Simulation summary

An O atom (bonded to 1 In and 2 Zn at 1.90 to 1.99 Å) in amorphous InGaZnO4 with a low mass density of 5.24 g cm⁻³ (defect-free, quenched sample 4) was studied in r2SCAN (remark: such values missed their lab check; a learned potential made the glass), where its ¹⁷O quadrupolar coupling constant C_Q equals 4.98 MHz and its asymmetry η_Q of the quadrupole coupling tensor equals 0.38.